First-principles data

Task: estimate the DFT-r2SCAN result for a Ga atom (bonded to 4 O; 3.15 Å from the defect) at an O vacancy holding two H (charge +2; as one H on metal and a hydroxyl; the missing O was bonded to 2 In and 1 Ga; nearest metals Ga at 1.8 Å, In at 2.4 Å, Zn at 2.9 Å, In at 3.0 Å and In at 3.7 Å) in amorphous InGaZnO4 generated with a cooling rate of 270 K/ps (remark: such values missed their lab check; a learned potential made the glass; the sign means little, as η is near 1).
Answer: ⁷¹Ga quadrupolar coupling constant C_Q -16.8 MHz and EFG tensor asymmetry 0.96